DFT results

When SrLaSi$_4$ (space group I$\bar{4}$m2, no. 119) is calculated with r2SCAN, the heat of formation is -0.58 eV atom⁻¹.
We ran PBEsol on Li2CuAs (space group P63/mmc) and found that its heat of formation is -0.52 eV atom⁻¹.
When Th3As4 (space group R-3m) is calculated with optB86b-vdW, the heat of formation is -1.06 eV atom⁻¹.
When LaIrGe2Si (space group I4mm) is calculated with r2SCAN, the heat of formation is -0.80 eV atom⁻¹.
When Fr$_2$ZnF$_5$ (space group P4/mmm, no. 123) is calculated with TM, the heat of formation is -2.35 eV atom⁻¹.
When Sc$_2$SiGe (space group Amm2, no. 38) is calculated with OFR2, the heat of formation is -0.85 eV atom⁻¹.
When Ba$_4$B$_2$O$_6$BrCl (space group P3m1, no. 156) is calculated with PBEsol, the heat of formation is -2.83 eV atom⁻¹.
We ran MS2 on Pb$_2$SnZnTe$_4$ (space group Pm, no. 6) and found that its heat of formation is -0.21 eV atom⁻¹.
We ran r2SCAN on SrAuZn (space group Imma, no. 74) and found that its heat of formation is -0.46 eV atom⁻¹.
We ran LDA on BaAg$_2$SiSe$_4$ (space group I$\bar{4}$2m, no. 121) and found that its heat of formation is -0.75 eV atom⁻¹.
When Pd$_2$NiSi$_6$ (space group P$\bar{3}$m1, no. 164) is calculated with mBEEF, the heat of formation is -0.18 eV atom⁻¹.
We ran LAK on Ti$_4$BN$_3$ (space group Pm$\bar{3}$m, no. 221) and found that its heat of formation is -1.53 eV atom⁻¹.
We ran r2SCAN on RbMgAgTe$_2$ (space group I$\bar{4}$m2, no. 119) and found that its heat of formation is -0.92 eV atom⁻¹.
When WZn (space group P2$_1$/m, no. 11) is calculated with r2SCAN, the heat of formation is 0.18 eV atom⁻¹.
We ran PBEsol on WFe2ScN (space group P4/mmm) and found that its heat of formation is -0.21 eV atom⁻¹.
We ran rSCAN on HfTi$_2$Ir$_9$ (space group P$\bar{3}$m1, no. 164) (remark: doubtful: it includes the strain energy of another functional's geometry) and found that its heat of formation is -0.81 eV atom⁻¹.